First-principles data

| crystal | space group | system | method | surface energy [J/m²] |
|---|---|---|---|---|
| B11 ZrAg | P4/nmm | (001) surface, 19.6 Å film | PET-OMAD-S (machine-learned potential) | 2.31 |